Task: estimate the TM result for a neutral native Se interstitial ($\mathrm{Se_{i}}$) in ordered Cd$_{0.5}$Zn$_{0.5}$Se [I-42d] (32 atoms per supercell, pure elements as reference) (remark: doubtful: it includes the strain energy of another functional's geometry).
Answer: defect formation energy 1.40 eV